Computed values

According to transition-state theory on r²SCAN+rVV10 (no better than guessing on published processes), the initial uptake of HfCl4 after the inhibitor methanesulfonic acid (100 Pa; a layer with a one-molecule gap in each cell wherever it stays) on bare W(110) versus amorphous Si3N4 with 4.3 NH2 and 4.3 NH per nm² (precursor at 10 Pa) (remark: this method missed its lab check on sticking probabilities; first steps on ideal surfaces, not a film's selectivity; one patch of a glass that a learned potential made; the limits are for a further step that takes 1 s or no time; the slab has a lower form; this approach missed its lab check on selectivity; uptake on Si3N4 may be too high; uptake on W(110) is rough) has a log10 uptake-rate ratio, W(110) over Si3N4, at 150 °C (lower bound) of -2.2, a log10 uptake-rate ratio, W(110) over Si3N4, at 250 °C (lower bound) of -1.1, an upper bound on log10 of the uptake-rate ratio, W(110) to Si3N4, at 150 °C of 3.8 and an upper bound on log10 of the uptake-rate ratio, W(110) to Si3N4, at 250 °C of 4.0.